Calculated properties

| compound | method | pore-limiting diameter (PLD) [Å] |
|---|---|---|
| ATO-type GaPO4 with Ge and a proton | r2SCAN-D4 geometry with tabulated atomic radii | 4.0 |
| Cd-substituted ATO-type AlAsO₄ in the H form | r2SCAN-D4 geometry with tabulated atomic radii | 3.9 |